{"formula": "CsLiTeO3", "sg": "R3m, #160", "xc": "r2SCANh", "calculated smallest valence-to-conduction band separation at the same k-point [eV]": 3.87, "crystallographic density D_x [g/cm³]": 4.34}
{"formula": "KHgScS3", "sg": "P21/m", "xc": "HSE06", "calculated smallest valence-to-conduction band separation at the same k-point [eV]": 2.98}
{"formula": "Li3MgZn2N3", "sg": "Imm2, #44", "xc": "the Wannier-Mott model (on r2SCAN's masses and permittivity)", "Wannier exciton Bohr radius a_X [angstrom]": 20.2, "E_b (Wannier-Mott) [eV]": 0.064}
{"formula": "Rb2K(TeO3)F", "sg": "Cm, #8", "case": "wavelength: 1064", "xc": "crystal optics for second-harmonic generation (r2SCAN's bands, shifted to HSE06's gap)", "birefringence at 1064 nm": 0.044, "min. phase-matched λ_2ω [nm]": 363}